Calculated properties

compound & system & theory & remark & share of the named motion in the band [%] \\
\hline
α-cristobalite SiO2(101) surface with 4.9 single silanol groups per nm² & band of the twist of SiH2 bonded to I and O (mixed with the rock of SiH2 bonded to I and O; one mode per cell) at the reacting site after the step O-H* + SiH2I2 → O-SiH2I* + HI, 1.6 nm² supercell & r2SCAN+rVV10 & the product may have lower forms & 62 \\
clean, 2×1-reconstructed (001) face of silicon & band of the wag of SiH2 bonded to Ge and Si (one mode per cell) at the reacting site after the step Si2H6(g) → Si2H5* + H* (at neighbouring atoms of two dimers in one row (bare Si and bare Ge)), 2.4 nm² supercell & r2SCAN+rVV10 & the product may have lower forms & 73 \\